Within r²SCAN+rVV10, a free-standing (110) film of 8 cation layers cut from monoclinic (P21/c) HfO2 (with 3 × (O replaced by 2 F) on each face per 38 Å² cell) (remark: the same calculation in HSE06 missed its lab check; the k-mesh can miss a band edge) is found to have a depth of the bulk valence band maximum below the average of the two surface vacuum levels of 9.93 eV.
a (111) slab in vacuum with 3 cation layers cleaved from bulk cubic ZrO2 (space group P-43m) (bare slab, symmetry preserved) was studied in one-shot HSE06 on r²SCAN+rVV10 orbitals and geometries (remark: not checked against measurements; keeps its phase only while its symmetry is held; the k-mesh can miss a band edge), where its surface ionization potential on the side where the vacuum level lies higher equals 7.81 eV, its ionisation energy on the lower-vacuum-level side equals 7.76 eV, its electron affinity χ on the side with the higher vacuum level equals 2.36 eV, its electron affinity of the surface with the lower vacuum level equals 2.31 eV and its calculated band-gap energy (counting any surface states) equals 5.45 eV.
Within one-shot HSE06 on r²SCAN+rVV10 orbitals and geometries, a (110) slab in vacuum with 10 cation layers cleaved from bulk rock-salt MgO (space group Fm-3m) (2×2 cell, with 2 × (O replaced by 2 F) on each face per 50 Å² cell) (remark: not checked against measurements; the k-mesh can miss a band edge) is found to have an ionisation potential averaged over the two faces of 8.17 eV, an Eea averaged over the two sides of 2.63 eV and a calculated band-gap energy (counting any surface states) of 5.54 eV.
a free-standing (110) film of 8 cation layers cut from polar orthorhombic (Pca21) Hf0.5Zr0.5O2 (polar axis c, Hf and Zr in alternate planes, with 1 × (O replaced by NH) on each face per 37 Å² cell) was studied in one-shot HSE06 on r²SCAN+rVV10 orbitals and geometries (remark: this method missed its lab check; sensitive to the arrangement of H; the k-mesh can miss a band edge), where its depth of the bulk valence band maximum below the average of the two surface vacuum levels equals 6.79 eV.
Within one-shot HSE06 on r²SCAN+rVV10 orbitals and geometries, a free-standing (100) film of 6 cation layers cut from θ (C2/m) Al2O3 (indexed on a 11.8 × 2.9 × 5.6 Å cell, 2×1 cell, with 5 H2O taken up on each face per 33 Å² cell) (remark: not checked against measurements; some molecules are loosely bound and turn easily; sensitive to the arrangement of H; the k-mesh can miss a band edge) is found to have a surface ionization potential on the side where the vacuum level lies higher of 5.66 eV, an ionisation energy on the lower-vacuum-level side of 5.63 eV, an electron affinity χ on the side with the higher vacuum level of 0.73 eV, an electron affinity of the surface with the lower vacuum level of 0.70 eV and a calculated band-gap energy (counting any surface states) of 4.93 eV.
a freestanding AlN thin film with (10-10) orientation and 6 cation layers derived from the wurtzite structure (P63mc) (εxx = εyy = -2%, clean slab) was studied in HSE06 on r²SCAN+rVV10 geometries (remark: not checked against measurements; the k-mesh can miss a band edge), where its ionisation potential averaged over the two faces equals 6.44 eV, its Eea averaged over the two sides equals 2.43 eV and its calculated band-gap energy (counting any surface states) equals 4.00 eV.
a free-standing (001) film of 6 cation layers cut from anatase (I41/amd) TiO2 (at +2% biaxial strain, bare) was studied in r²SCAN+rVV10 (remark: not checked against measurements; the k-mesh can miss a band edge), where its ionisation potential averaged over the two faces equals 6.66 eV, its Eea averaged over the two sides equals 4.61 eV and its calculated band-gap energy (counting any surface states) equals 2.05 eV.
a free-standing (0001) film of 6 cation layers cut from wurtzite (P63mc) GaN (2×2 cell, with 3 × (OH⁻ added on the positive face and H⁺ added on the negative face) per 35 Å² cell) was studied in one-shot HSE06 on r²SCAN+rVV10 orbitals and geometries (remark: not checked against measurements; sensitive to the arrangement of H; the k-mesh can miss a band edge), where its ionization energy (IE) of the surface toward which the polarization points equals 7.49 eV, its ionization potential (IP) of the negative polar face equals 4.79 eV, its electron affinity (positive polarization face) equals 4.33 eV, its electron affinity χ of the negatively poled surface equals 1.62 eV and its calculated band-gap energy (counting any surface states) equals 3.16 eV.
a free-standing fluorite-type CeO2 (Fm-3m) nanosheet with (110) faces and 8 cation layers (HF coverage of 2 per 42 Å² on each side) was studied in one-shot HSE06 on r²SCAN+rVV10 orbitals and geometries (remark: this method missed its lab check; sensitive to the arrangement of H; the k-mesh can miss a band edge), where its depth of the bulk valence band maximum below the higher of the two surface vacuum levels equals 9.23 eV and its bulk-referenced ionization potential on the side with the lower vacuum level equals 7.33 eV.
a polar o-phase (Pca21) ZrO2 (100) film with 6 layers of metal ions and vacuum on both sides (polar axis: c, supercell: 1×2 (51 Å²), surfaces: bare, defects per supercell: 1 Sr_Zr + 1 V_O, dopant position: outermost cation layer) was studied in one-shot HSE06 on r²SCAN+rVV10 orbitals and geometries (remark: not checked against measurements; the k-mesh can miss a band edge), where its ionization energy of the surface near the dopants equals 7.15 eV, its ionization energy (IE) on the side opposite the dopants equals 8.36 eV, its E_vac − E_CBM at the surface near the dopants equals 1.94 eV, its χ (surface far from the dopants) equals 3.14 eV and its calculated band-gap energy (counting any surface states) equals 5.21 eV.